moganite (SiO2)
functional: r²SCAN
shortest center-to-vertex distance in the Si coordination polyhedron: 1.611 Å
maximum first-shell bond length around silicon: 1.622 Å